With DFT-r2SCAN, we obtain for Ca3Pd3Zn (Cmcm) a width of hyperbolic range of 0.00 eV and a mean interband ε2 from 800 to 2500 nm of 37.